Calculated properties

| Crystal | Space group | Theory | Formation energy [eV/atom] |
|---|---|---|---|
| AgRbH$_{2}$Br$_{4}$ | I222 | r2SCAN | -0.84 |
| BiLaO$_{2}$S | P2$_{1}$/m | r2SCAN+D4 | -2.28 |
| SrScIn | P4/nmm | r2SCAN+SOC | -0.45 |
| SbPSe | Immm | r2SCAN | 0.22 |